Computed values

| Crystal | Space group | System | Theory | Net spin on the atom (in its Voronoi cell) [electrons] |
|---|---|---|---|---|
| 4H-carborundum | P63mc | P-Ti pair (P_Si–Ti_Si), 4H polytype, charge 0, spin 1/2, on the quasi-cubic site of Si and the quasi-cubic site of Si, about C1 symmetry, nucleus: Ti with 4 C at 2.02 to 2.11 Å, part of the defect and with the most spin | DD-PBE0 on HSE06 geometries | 0.755 |